Crystal, Space group, Method, Remark, Result
CsRbAuAs, Ama2, r2SCAN+rVV10, -, energy separation ΔE to the next valence band 0.67 eV
Rb3Li2AuF9, P-3m1, r2SCAN, -, hole mass parallel to the c-axis 41 m_0
Ca3MgMnO6, R-3c, r2SCAN+U, -, band gap pressure coefficient 27.0 meV/GPa; theoretical band gap volume deformation potential -3.58 eV; d ln μ/d ln V of the magnetic moment μ 0.28; bulk modulus 133 GPa
C6H18Cl2N18NiO4, P3, r2SCAN+rVV10, -, modulus of rigidity (G) 7.5 GPa; tensile modulus 20.3 GPa; Poisson coefficient 0.36; density 2.01 g cm⁻³; bulk modulus 23.8 GPa; universal anisotropy index A^U 1.7
CaPd3Au, Imma, r2SCAN, -, interband part of Im ε(ω) at a photon energy of 0.5 eV 55; interband part of Im ε(ω) at a photon energy of 0.75 eV 30; interband part of Im ε(ω) at a photon energy of 1 eV 23; interband part of Im ε(ω) at a photon energy of 1.25 eV 22; interband part of Im ε(ω) at a photon energy of 1.5 eV 21; interband part of Im ε(ω) at a photon energy of 2 eV 18
ScMnCu4Al2, P4/mmm, r2SCAN, -, Sc-3d N(EF) per eV per Sc atom 0.67; Mn-3d N(EF) per eV per Mn atom 0.39; Cu-3d N(EF) per eV per Cu atom 0.088; Al-3p N(EF) per eV per Al atom 0.31
Hf3Rh4Cu, Pmmm, r2SCAN, -, Fermi-level DOS including spin-orbit effects 0.28 per eV per atom; SOC-corrected cohesive energy 6.22 eV atom⁻¹
Zr2Ti5NbCo2, P4/mbm, r2SCAN, -, principal component of the electric field gradient at the zirconium site 7.96 ×10²¹ V/m²; asymmetry parameter of the electric field gradient at Zr 0.30; modulus of the zirconium nuclear quadrupole coupling e²Qq/h 33.9 MHz; max. NQR freq. (Zr) 9.98 MHz; principal component of the electric field gradient at the niobium site -8.25 ×10²¹ V/m²; asymmetry parameter of the electric field gradient at Nb 0.00
Nb6WSn, Pm-3, r2SCAN, -, shortest Nb–Nb distance 2.52 Å; first-neighbor distance r(Nb–W) 2.91 Å; first-neighbor distance r(Nb–Sn) 2.96 Å
MgB, Fmmm, r2SCAN, -, real permittivity ε′ at 633 nm -11; imaginary part of the dielectric constant at a wavelength of 633 nm 6.9
Sc2Pd5Au, Pbam, r2SCAN, "metallic, and in good metals electrons carry most of the heat", "Pugh's ductility index (B/G) 2.16; longitudinal sound velocity 4.94 km/s; shear-wave speed cs 2.64 km/s; average sound velocity 2.95 km/s; Debye temperature θD 349 K; κph,min 0.90 W/mK"
Y2Rh5SnSi2, P4/mbm, r2SCAN, -, worst-axis ρ0λ 31.2 ×10⁻¹⁶ Ω m²
Cs2Sr(SeO3)2, R-3m, r2SCAN, -, energy separation ΔE to the next valence band 0.07 eV
Ta6PtIn, Pm-3, r2SCAN, -, B0 209 GPa
C3H5CdNO2S, P212121, r2SCAN+rVV10, -, conduction-band effective mass 1.10 m_0
GaRuSbO6, P4_2nm, r2SCAN, -, first-neighbor distance r(Ga–O) 1.96 Å; first-neighbor distance r(Ru–O) 1.97 Å; first-neighbor distance r(Sb–O) 1.99 Å